DFT results

Crystal & Functional & Remark & Result \\
\hline
a-Co-Hf-Ti-W (20 at.% Hf, 10 at.% Ti and 10 at.% W, balance Co) & r2SCAN meta-GGA & a learned potential made the glass & mass per unit volume 11.36 g cm⁻³; average coordination number 12.4; average nearest-neighbor bond length 2.700 Å; formation energy per atom -0.0310 eV per atom \\
melt-quenched amorphous Hf0.59Al0.41O1.79 & r2SCAN+rVV10 & a learned potential made the glass & mass per unit volume 7.548 g cm⁻³; elastic modulus 153 GPa; average cation coordination 5.80; average nearest-neighbor bond length 2.014 Å; formation energy per atom -3.53 eV per atom \\
melt-quenched amorphous GaInSnOx (Ga:In:Sn = 39:34:27) & r2SCAN+rVV10 & a learned potential made the glass & mass per unit volume 6.285 g cm⁻³; elastic modulus 119 GPa; average cation coordination 5.36; average nearest-neighbor bond length 2.040 Å; formation energy per atom -1.86 eV per atom \\
melt-quenched amorphous Hf0.59La0.3Ta0.11O1.91 & r2SCAN+rVV10 & a learned potential made the glass & mass per unit volume 8.234 g cm⁻³; elastic modulus 107 GPa; average cation coordination 6.54; average nearest-neighbor bond length 2.224 Å; formation energy per atom -3.68 eV per atom \\
melt-quenched amorphous Se0.66Te0.19As0.15 & r2SCAN+rVV10 & a learned potential made the glass & mass per unit volume 4.682 g cm⁻³; elastic modulus 14.3 GPa; average coordination number 2.21; average nearest-neighbor bond length 2.479 Å; formation energy per atom 0.0511 eV per atom \\
melt-quenched amorphous Se0.81Sb0.13In0.06 & r2SCAN+rVV10 & a learned potential made the glass & mass per unit volume 4.757 g cm⁻³; elastic modulus 16.9 GPa; average nearest-neighbor bond length 2.541 Å; formation energy per atom -0.0788 eV per atom \\
amorphous Ti oxide & r2SCAN+rVV10 & a learned potential made the glass & mass per unit volume 3.936 g cm⁻³; elastic modulus 125 GPa; average cation coordination 5.68; average nearest-neighbor bond length 1.943 Å; formation energy per atom -3.29 eV per atom \\
melt-quenched amorphous Se0.43As0.3Sb0.27 & r2SCAN+rVV10 & a learned potential made the glass & mass per unit volume 5.069 g cm⁻³; elastic modulus 19.3 GPa; average coordination number 2.64; average nearest-neighbor bond length 2.584 Å; formation energy per atom -0.0587 eV per atom \\
a-Fe0.64B0.28W0.08 & r2SCAN meta-GGA & a learned potential made the glass & mass per unit volume 8.594 g cm⁻³; average coordination number 11.9; average nearest-neighbor bond length 2.441 Å; formation energy per atom 0.0331 eV per atom \\
a-Zr0.67Cu0.26Ni0.07 & r2SCAN meta-GGA & a learned potential made the glass & mass per unit volume 7.040 g cm⁻³; average coordination number 12.2; average nearest-neighbor bond length 3.011 Å; formation energy per atom -0.0367 eV per atom \\
a-Mo-Zr (50 at.% Zr, balance Mo) & r2SCAN meta-GGA & a learned potential made the glass & mass per unit volume 7.984 g cm⁻³; average coordination number 12.7; average nearest-neighbor bond length 3.052 Å; formation energy per atom 0.159 eV per atom \\
melt-quenched amorphous In0.51Si0.26Sn0.23O1.75 & r2SCAN+rVV10 & a learned potential made the glass & mass per unit volume 5.634 g cm⁻³; elastic modulus 100 GPa; average cation coordination 5.25; average nearest-neighbor bond length 2.031 Å; formation energy per atom -2.09 eV per atom \\
melt-quenched amorphous aluminum silicon oxynitride (Al0.61Si0.39O1.407N0.192) & r2SCAN+rVV10 & a learned potential made the glass & mass per unit volume 2.865 g cm⁻³; elastic modulus 121 GPa; average cation coordination 4.28; average nearest-neighbor bond length 1.755 Å; formation energy per atom -2.83 eV per atom \\
melt-quenched amorphous In$_{2}$O$_{3}$-SnO$_{2}$-GeO$_{2}$ (molar ratio 52.7:32.1:15.3) & r2SCAN+rVV10 & a learned potential made the glass & mass per unit volume 6.619 g cm⁻³; elastic modulus 109 GPa; average cation coordination 5.67; average nearest-neighbor bond length 2.107 Å; formation energy per atom -1.78 eV per atom \\
melt-quenched amorphous In0.62Si0.26Zn0.12O1.57 & r2SCAN+rVV10 & a learned potential made the glass & mass per unit volume 5.529 g cm⁻³; elastic modulus 93.2 GPa; average cation coordination 5.03; average nearest-neighbor bond length 2.031 Å; formation energy per atom -2.11 eV per atom \\
melt-quenched amorphous Al0.77Hf0.17Sr0.06O1.56 & r2SCAN+rVV10 & a learned potential made the glass & mass per unit volume 4.658 g cm⁻³; elastic modulus 144 GPa; average cation coordination 5.05; average nearest-neighbor bond length 1.938 Å; formation energy per atom -3.33 eV per atom \\